SiCl$_4$* → SiCl$_3$* + Cl* on the Si-terminated Mo$_3$Si(110) surface with 3.0 CO/nm² preadsorbed, 1.35 nm² surface supercell by optB88-vdW//rev-vdW-DF2 (remark: the same calculation in rev-vdW-DF2 missed its lab check on clean surfaces' barriers; any barrier to entering the layer is left out; DFT didn't follow the whole path) → E$_{TS}$ − E(gas-phase reactant) -0.19 eV